Within rev-vdW-DF2, bis(dimethylamino)dimethylsilane on bare copper (100) (molecularly adsorbed at 0.99 per nm²) is found to have a length of the shortest adsorbate-to-surface N-Cu bond of 2.30 Å.